At the PET-OMat-S (machine-learned potential) level, Zr4InAl (P-6m2) shows a lowest optical phonon at the zone centre (negative if imaginary) of 74.91 cm⁻¹. According to PBEsol, stannite Cu2HgSnSe4 (I-42m, no. 121) (uniaxial [110] strain of +0.5%) has a lowest optical phonon at the zone centre (negative if imaginary) of 35.97 cm⁻¹. According to HSE06, Mg2GeZnO4 (Pmm2, no. 25) has a theoretical smallest direct gap of 3.284 eV and a hole mass (harmonic mean over directions) of 0.773 m_e. At the HSE06 level, HgZn3Se3Te (R3m) shows a volume of 26 Å³ per atom. According to LDA, Na3NbS2Se2 (Fmm2, no. 42) has a volume of 22 Å³ per atom. At the rev-vdW-DF2 level, Sr2SCl2 (R-3m) (remark: doubtful) shows a lattice thermal conductivity along the c axis at 300 K of 0.977 W/(m K). At the PBEsol level, Sr2RhGaN (P4/mmm) shows a resistivity times mean free path, ρλ (in the basal plane) of 15.43 10⁻¹⁶ Ω m², a resistivity times mean free path, ρλ (along c) of 7.933 10⁻¹⁶ Ω m², a Poisson's ratio (Hill average) of 0.306, a longitudinal speed of sound in a polycrystal of 4.448 km/s, a transverse speed of sound in a polycrystal of 2.350 km/s and an elastic Debye temperature of 281.3 K. According to rVV10+SOC, MnFeTe2 (P-4m2, no. 115) has a magnetic moment of 0.9 μB per atom.